First-principles data

Compound	Space group	Method	Result
trigonal Ba3Sr6Zn	P-3m1, trigonal	r²SCAN	electric field gradient Vzz at Zn -2.68 ×10²¹ V/m²; ηQ(Zn) 0.00; Zn quadrupolar coupling constant CQ (absolute value) 7.90 MHz; highest nuclear quadrupole resonance frequency of zinc 2.37 MHz
tetragonal Ca2Rh5InB2	P4/mbm, tetragonal	r²SCAN	electric field gradient Vzz at Ca 4.67 ×10²¹ V/m²; ηQ(Ca) 0.32; Ca quadrupolar coupling constant CQ (absolute value) 4.61 MHz; highest nuclear quadrupole resonance frequency of calcium 0.978 MHz; electric field gradient Vzz at In 7.78 ×10²¹ V/m²; ηQ(In) 0.00
orthorhombic Ba2MnGaS5	Cmc21, orthorhombic	r2SCAN+rVV10	electric field gradient Vzz at Mn 2.71 ×10²¹ V/m²; ηQ(Mn) 0.77; Mn quadrupolar coupling constant CQ (absolute value) 21.6 MHz; highest nuclear quadrupole resonance frequency of manganese 5.93 MHz; electric field gradient Vzz at Ga -5.07 ×10²¹ V/m²; ηQ(Ga) 0.17
hexagonal Ca4Ta2O9	P63/m, hexagonal	r²SCAN	electric field gradient Vzz at Ta 25.8 ×10²¹ V/m²; ηQ(Ta) 0.00; Ta quadrupolar coupling constant CQ (absolute value) 1978 MHz; highest nuclear quadrupole resonance frequency of tantalum 424 MHz
orthorhombic MgIr5Zn6	Immm, orthorhombic	r²SCAN	electric field gradient Vzz at Mg 1.02 ×10²¹ V/m²; ηQ(Mg) 0.46; Mg quadrupolar coupling constant CQ (absolute value) 4.93 MHz; highest nuclear quadrupole resonance frequency of magnesium 1.43 MHz
orthorhombic Ca5YGa6	Immm, orthorhombic	r²SCAN	electric field gradient Vzz at Y -2.31 ×10²¹ V/m²; ηQ(Y) 0.53
trigonal CsTlThBr6	P-31c, trigonal	r2SCAN+rVV10	electric field gradient Vzz at Cs 3.50 ×10²¹ V/m²; ηQ(Cs) 0.00; Cs quadrupolar coupling constant CQ (absolute value) 0.290 MHz; highest nuclear quadrupole resonance frequency of cesium 0.062 MHz; electric field gradient Vzz at Tl 8.66 ×10²¹ V/m²; ηQ(Tl) 0.00
SrNiGe	C2/m	r²SCAN	electric field gradient Vzz at Sr -3.64 ×10²¹ V/m²; ηQ(Sr) 0.77; Sr quadrupolar coupling constant CQ (absolute value) 26.8 MHz; highest nuclear quadrupole resonance frequency of strontium 4.25 MHz; electric field gradient Vzz at Ni -3.09 ×10²¹ V/m²; ηQ(Ni) 0.25
AgInSnS4	Imma	r²SCAN	electric field gradient Vzz at Sn -4.27 ×10²¹ V/m²; ηQ(Sn) 0.57
NaAgMoO4	Pnma	r²SCAN	electric field gradient Vzz at Mo -4.43 ×10²¹ V/m²; ηQ(Mo) 0.43; Mo quadrupolar coupling constant CQ (absolute value) 2.36 MHz; highest nuclear quadrupole resonance frequency of molybdenum 0.685 MHz
orthorhombic YHf2F11	Ibam, orthorhombic	r²SCAN	electric field gradient Vzz at Y 5.87 ×10²¹ V/m²; ηQ(Y) 0.24; electric field gradient Vzz at Hf -14.9 ×10²¹ V/m²; ηQ(Hf) 0.25; Hf quadrupolar coupling constant CQ (absolute value) 1211 MHz; highest nuclear quadrupole resonance frequency of hafnium 258 MHz
monoclinic Ag2Au2In	C2/c, monoclinic	r²SCAN	electric field gradient Vzz at Ag 1.95 ×10²¹ V/m²; ηQ(Ag) 0.83; electric field gradient Vzz at In -1.37 ×10²¹ V/m²; ηQ(In) 0.10; In quadrupolar coupling constant CQ (absolute value) 25.6 MHz; highest nuclear quadrupole resonance frequency of indium 4.26 MHz
hexagonal Cs3Al2H9	P63/mmc, hexagonal	r²SCAN	electric field gradient Vzz at Al 1.12 ×10²¹ V/m²; ηQ(Al) 0.00; Al quadrupolar coupling constant CQ (absolute value) 3.96 MHz; highest nuclear quadrupole resonance frequency of aluminum 1.19 MHz
tetragonal Zr2NiIr2CuAl2	P-4m2, tetragonal	r²SCAN	electric field gradient Vzz at Zr -0.46 ×10²¹ V/m²; ηQ(Zr) 0.79; Zr quadrupolar coupling constant CQ (absolute value) 1.97 MHz; highest nuclear quadrupole resonance frequency of zirconium 0.540 MHz; electric field gradient Vzz at Ni -0.25 ×10²¹ V/m²; ηQ(Ni) 0.21
rhombohedral Rb2Pb(SeO3)2	R-3m, rhombohedral	r²SCAN	electric field gradient Vzz at Se -33.4 ×10²¹ V/m²; ηQ(Se) 0.00; electric field gradient Vzz at O 13.4 ×10²¹ V/m²; ηQ(O) 0.03; O quadrupolar coupling constant CQ (absolute value) 8.27 MHz; highest nuclear quadrupole resonance frequency of oxygen 2.48 MHz
monoclinic CsPdP4O12	P21, monoclinic	r²SCAN	electric field gradient Vzz at Cs -9.18 ×10²¹ V/m²; ηQ(Cs) 0.60; Cs quadrupolar coupling constant CQ (absolute value) 0.762 MHz; highest nuclear quadrupole resonance frequency of cesium 0.157 MHz